Compound; Space group; Functional; Bulk modulus [GPa]
tetragonal LaAu2ZnAl; I-4m2, #119; PET-OMAD-S (machine-learned potential); 92